Crystal, Symmetry, Functional, Result
CdCl2-type CdBr2, -, r2SCAN+D4, minimum splitting between the top two valence bands near the VBM 0.00 eV; minimum eigenvalue of the hole effective-mass tensor 1.01 m0; effective hole mass mh* along the direction of largest mass 1.99 m0; splitting between the top two valence bands at the VBM 0.75 eV; avg. intralayer electron eff. mass 0.30 m0
AgCuI2, I-42d, r2SCAN+D4, minimum splitting between the top two valence bands near the VBM 0.00 eV; minimum eigenvalue of the hole effective-mass tensor 0.95 m0; effective hole mass mh* along the direction of largest mass 0.98 m0; splitting between the top two valence bands at the VBM 0.02 eV; highest conduction- or valence-band effective mass m* in any direction 0.98 m0; larger of the electron and hole density-of-states effective masses 1.85 m0
Li2BiSeBr3, R3m, r2SCAN+D4, minimum splitting between the top two valence bands near the VBM 0.78 eV; minimum eigenvalue of the hole effective-mass tensor 1.64 m0; effective hole mass mh* along the direction of largest mass 10 m0; splitting between the top two valence bands at the VBM 0.94 eV; mean valence-band hole mass parallel to the layers 1.64 m0